Computed values

monoclinic zirconium dioxide, aluminum atom occupying a zirconium lattice site neighboring a tantalum atom occupying a zirconium lattice site (AlZr–TaZr), charge -1, spin 1/2, about C1 symmetry, nucleus: O with 1 Al at 2.08 Å, 2 Zr at 2.15 to 2.46 Å and 1 Ta at 2.23 Å, 2.23 Å from the atom with the most spin; HSE06 hybrid DFT; principal component of A(¹⁷O) with the smallest absolute value 2.92 MHz; ¹⁷O principal hyperfine coupling constant (middle by magnitude) 4.89 MHz; largest-magnitude principal value of the ¹⁷O hyperfine tensor -7.24 MHz; core-polarization contribution to the ¹⁷O isotropic hyperfine coupling constant 1.46 MHz
ordered Hf<sub>0.5</sub>Zr<sub>0.5</sub>O<sub>2</sub> (Pc), aluminum atom occupying a hafnium lattice site neighboring an yttrium atom occupying a hafnium lattice site (AlHf–YHf), polar orthorhombic phase, Hf and Zr in alternate (001) planes, charge -1, spin 1/2, about C1 symmetry, nucleus: O with 1 Al at 1.90 Å, 1 Zr at 2.33 Å and 1 Y at 2.56 Å, with the most spin; HSE06 hybrid DFT (remark: this charge is never the stable one); principal component of A(¹⁷O) with the smallest absolute value 59.6 MHz; ¹⁷O principal hyperfine coupling constant (middle by magnitude) 59.8 MHz; largest-magnitude principal value of the ¹⁷O hyperfine tensor -271 MHz; core-polarization contribution to the ¹⁷O isotropic hyperfine coupling constant 94.8 MHz
o-hafnia (Pca2<sub>1</sub>), tungsten atom occupying a hafnium lattice site (WHf), charge +1, spin 1/2, about C1 symmetry, nucleus: O with 1 W at 2.01 Å and 3 Hf at 2.15 to 2.36 Å, 2.01 Å from the atom with the most spin; HSE06 hybrid DFT (remark: the electron may be partly the host's own); principal component of A(¹⁷O) with the smallest absolute value 4.75 MHz; ¹⁷O principal hyperfine coupling constant (middle by magnitude) -6.37 MHz; largest-magnitude principal value of the ¹⁷O hyperfine tensor 7.81 MHz; core-polarization contribution to the ¹⁷O isotropic hyperfine coupling constant 0.56 MHz
monoclinic gallium(III) oxide, aluminum atom occupying a gallium lattice site neighboring a lithium atom occupying a gallium lattice site (AlGa–LiGa), charge +1, spin 3/2, on the Ga site with 4 O at a mean 1.84 Å and the Ga site with 6 O at a mean 2.00 Å, about C1 symmetry, nucleus: O with 3 Ga at 1.85 to 2.00 Å, 4.98 Å from the atom with the most spin; HSE06 hybrid DFT (remark: the ground state is unsure); principal component of A(¹⁷O) with the smallest absolute value -3.84 MHz; ¹⁷O principal hyperfine coupling constant (middle by magnitude) -3.93 MHz; largest-magnitude principal value of the ¹⁷O hyperfine tensor -28.7 MHz; core-polarization contribution to the ¹⁷O isotropic hyperfine coupling constant 6.98 MHz
corundum (aluminum oxide), carbon atom occupying an aluminum lattice site neighboring a magnesium atom occupying an aluminum lattice site (CAl–MgAl), charge +1, spin 1/2, about C1 symmetry, nucleus: O with 3 Al at 1.77 to 1.87 Å, 2.61 Å from the atom with the most spin; HSE06 hybrid DFT; principal component of A(¹⁷O) with the smallest absolute value -2.17 MHz; ¹⁷O principal hyperfine coupling constant (middle by magnitude) -2.22 MHz; largest-magnitude principal value of the ¹⁷O hyperfine tensor -19.6 MHz; core-polarization contribution to the ¹⁷O isotropic hyperfine coupling constant 4.44 MHz